| compound | space group | case | method | remark | result | measured |
|---|---|---|---|---|---|---|
| IrIn2BiO8(010) surface | Cmmm | 3.5 Å thick | HSE06 | not the ground state | E_vac − E_CBM 5.2 eV | - |
| MoSn2O6 | P42/mnm | (001) surface, 14.6 Å film | HSE06 | doubtful | theoretical band-gap energy 0.6 eV | - |
| AcLaS4 | - | film, in (010) orientation,, ~8 Å thick, indexed on the ordered crystal's axes, outermost Ac replaced by Lu | SOGGA | - | theoretical lowest direct bandgap 1.240 eV | - |
| AgZn2GaS4 | I-42m | (100) surface, 5.5 Å film | PBEsol | - | E_vac − E_CBM 4.3 eV | - |
| Pd7InSb2 | I4/mmm | (100) surface, 8.0 Å film | optB88-vdW | doubtful: it includes the strain energy of another functional's geometry | surface energy per unit area 1.2 J/m2 | - |
| Mg2SiO4 | Cmc21 | W_Si center, 1 out of 10 | HSE06 | doubtful: two programs disagree under PBEsol | largest on-site spin moment 0.973 μB | - |
| Y2Ru3CoSi4 | P-4m2 | Fe_Co center, 1 out of 4 | r²SCAN | - | substitution energy E_sub 0.7 eV | - |
| Zr4IrPt | P4/mcc | (101) surface, 4.2 Å film | SG4 | - | vacuum work function 3.4 eV | - |
| Pt4Ag | C2/m | (001) surface, 12.0 Å film | PBEsol | - | theoretical band-gap energy 0.0 eV | - |
| HgZn4S2Te3 | R3m | - | PET-MAD-S 1.6 (machine-learned potential) | - | polycrystalline shear modulus in the Voigt-Reuss-Hill approximation 23.35 GPa; Hill-averaged Young's modulus 60.97 GPa; elastic stiffness coefficient c11 83.21 GPa; elastic stiffness coefficient c12 33.29 GPa; elastic stiffness coefficient c13 33.36 GPa; elastic stiffness coefficient c33 106.9 GPa | - |
| Hf2VPt(110) surface | P4/mmm | 4.6 Å thick | vdW-DF2 | - | vacuum work function 4.2 eV | - |
| In3Ga3S8 | Imm2 | neutral S vacancy (site 2 of 4), 28-atom cell | PBEsol | - | density of states N(E) averaged over approximately E_F ± 0.4 eV 0.231 states/eV per atom | - |
| Cu3Au-type MnNi3(311) surface | - | 4.2 Å thick | PBEsol | - | vacuum work function 4.8 eV | - |
| Pd5AuCu2 | I4/mmm | N_i[0] center, 32-atom supercell, elemental reference states | PET-OMat-S (machine-learned potential) | - | defect formation energy 1.6 eV | - |
| Nb4AlC3 | P63/mmc | O_C center (site 1 of 2), with 4.17% oxygen | PBEsol | - | density of states N(E) averaged over approximately E_F ± 0.4 eV 0.341 states/eV per atom | - |
| NbWMo4(010) surface | Cmm2 | 11.2 Å thick | r²SCAN | - | surface energy per unit area 3.0 J/m2 | - |
| zinc-blende GaP | - | Ta_Ga center, 1 out of 16 | WC | - | total spin magnetic moment of the cell 2 μB; largest on-site spin moment 0.706 μB | - |
| Na4InBr5(100) surface | I4/m | 19.2 Å thick | r2SCAN+D4 | - | surface energy per unit area 0.2 J/m2 | - |
| Sc2S3 | Fddd | Mo_Sc center (site 1 of 2), 1 out of 16 | r2SCAN+D3(BJ) | doubtful: it includes the strain energy of another functional's geometry | substitution energy E_sub 4.1 eV | - |
| SrMgPt2Zn | I-4m2 | Y_Sr center, 1 out of 5 | PBEsol | - | substitution energy E_sub -0.5 eV | - |
| Co3CuAl4(110) surface | P4/mmm | 4.0 Å thick | r2SCAN+rVV10 | - | vacuum work function 4.8 eV | - |
| CdHg4SSe4 | Imm2 | - | LDA | - | theoretical band-gap energy 0.0 eV | - |
| lautite (CuAsS) | Pnma | Fe_Cu center, 1 out of 8 | PBEsol+DMFT | - | largest screened d-shell local moment in the paramagnetic phase 2.687 μB; maximum equal-time d-shell moment 2.806 μB | - |
| NiAs-type BaO(10-10) surface | P63/mmc | 13.0 Å thick | r²SCAN | - | E_vac − E_CBM 0.5 eV | BaO (Fm-3m): electron affinity = 1.3 eV |